compound  space group  case  lab value  functional  result
Fe2IrZn intermetallic  P4/mmm  -  -  DFT (r2SCAN)  mean Bader basin volume V_Bader of Fe 11.0 Å^3; mean Bader basin volume V_Bader of Ir 19.0 Å^3; mean Bader basin volume V_Bader of Zn 11.0 Å^3
Ta2RuTe4 (tantalum ruthenium telluride)  P-1  Ru-99 Mossbauer data  -  r²SCAN+rVV10  Ru isomer shift δ (vs. Ru metal) -0.45 mm/s; e²qQ for Ru -0.13 mm/s; electric field gradient (EFG) V_zz at ruthenium nuclei -1.62 ×10²¹ V/m²; EFG asymmetry parameter η at the Ru site 0.96
MgRuIr6  P4/mmm  -  -  DFT (r2SCAN)  lightness (L*) 89; redness (a*) 0.00; CIE b* 1; CIE 1976 a,b chroma 1
CdS (cadmium sulfide)  P42/mnm  -  CdS (P63mc): cohesive energy 2.84 eV per atom (heats of formation), density 4.82 g/cm³ (300 K)  r²SCAN+rVV10  E_hull 47 meV atom⁻¹; cohesive energy 2.94 eV per atom; ρ_calc 4.57 g cm⁻³
HgCr4Se8 (mercury chromium selenide)  F-43m  -  -  DFT (r2SCAN)  magnitude of m_s(Cr) with SOC 2.83 μ_B; magnitude of m_s(Se) with SOC 0.21 μ_B; net spin moment with SOC 10.22 μB per formula unit
Ca2YNbO6 (calcium yttrium niobium oxide)  C2/m  -  -  DFT (r2SCAN)  single-crystal elastic constant C46 -1.9 GPa
LiGaSe2O6  I-42d  -  -  DFT (r2SCAN)  m_h* (ab plane) 20 m_e
BaCaSn4 intermetallic  F-43m  -  -  DFT (r2SCAN)  unscreened Drude plasma energy 2.07 eV; energy of the lowest plasmon mode 11.69 eV; LSPR quality factor −ε′/ε″ (λ = 633 nm) 1.3; opaque-surface solar absorptance α_sol 24 %; luminous transmittance of a 10 nm thick film 35 %; mean imaginary part of the interband dielectric function from 800 to 2500 nm 85
SrPd2Ga3 intermetallic  P6/mmm  -  -  DFT (r2SCAN)  Pd quadrupolar coupling magnitude 19.4 MHz; Pd NQR frequency ν_NQR (highest line) 5.82 MHz; electric field gradient (EFG) V_zz at gallium nuclei -7.12 ×10²¹ V/m²; EFG asymmetry parameter η at the Ga site 0.33; Ga quadrupolar coupling magnitude 29.5 MHz; Ga NQR frequency ν_NQR (highest line) 15.0 MHz
Cu(BF4)F  P4/n  -  -  r²SCAN+U  maximum local spin magnetic moment μ_spin within a sphere 0.81 μ_B
La2Cu3AuAl4 intermetallic  P-4m2  -  -  DFT (r2SCAN)  heat of formation -0.5 eV per atom
SnTlPS4  Pna21  -  -  r²SCAN+rVV10  rate of change of the band gap with pressure -184 meV/GPa; calculated hydrostatic deformation potential of the gap (dE_g/dlnV) 4.40 eV; calculated volume deformation potential of the minimum direct band gap 4.40 eV; K 23.9 GPa